Computed values

r²SCAN0 predicts that Mg$_3$ZnO$_4$ (space group Pmmm) has a theoretical bandgap energy of 6.1 eV.

DFT (PBEsol) gives Li$_4$Se$_3$S (space group P3m1) (applied [0001]–[11$\bar{2}$0] shear of +3.6%) a strain energy of 0.709 meV per atom and a shear stress τ of 0.346 GPa.

SOGGA predicts that Cu$_2$AuAg$_6$Sn$_3$ (space group C2/m) has an E$_f$ of 0.0 eV/atom.

DFT (r2SCAN) gives VFe$_4$Pd (space group F$\bar{4}$3m) (remark: doubtful) a net magnetization of 1.4 Bohr magnetons per atom.

r²SCAN+rVV10 gives Sn3GeO8 (space group Immm) (remark: doubtful: it includes the strain energy of another functional's geometry) an E$_f$ of -1.9 eV/atom.

DD-RSH-CAM predicts that KLiCdO$_2$ (space group P3m1) has a theoretical bandgap energy of 3.9 eV.

DFT (r2SCAN) predicts that In$_5$NP$_4$ (space group R3m) (+3% uniaxial deformation along [0001], cell otherwise fixed) has a theoretical bandgap energy of 0.0 eV.

Experiment gives unstrained As2Te3 (monoclinic, C2/m) a band gap of 1.0 eV (0 K). r²SCAN+D3(BJ) predicts that beta-As2Te3 (space group R-3m) (-1.6% biaxial strain in the (0001) plane) has a theoretical bandgap energy of 0.3 eV.

OFR2 gives ScAlSe2O6F2 (space group Pm) a CBM effective mass of 1.66 m_e.

optB88-vdW gives ZrRuNiMg (space group F$\bar{4}$3m) (with the lattice vectors of ZrRuNiIn) a density of states within about 0.2 eV of the Fermi energy of 0.392 states/eV per atom and an average v$_F$ of 3.222 10⁵ m/s.

hybrid DFT (HSE06) predicts that K$_2$AuF (space group R$\bar{3}$m) has a lowest ω$_{opt}$(Γ) (< 0 if imaginary) of 67.27 cm^-1.

DFT (PBEsol) gives TiZnAl2 (space group I4/mmm) a ρ$_{0λ}$ averaged over transport directions of 9.327 10⁻¹⁶ Ω m², an ab-plane ρ × λ of 9.418 10⁻¹⁶ Ω m², a product of resistivity and electron mean free path along the c direction of 9.151 10⁻¹⁶ Ω m², a Poisson's ratio ν$_H$ in the Hill approximation of 0.236, a longitudinal acoustic velocity (polycrystalline average) of 6.714 km s⁻¹ and an aggregate shear-wave velocity V$_S$ of 3.949 km s⁻¹.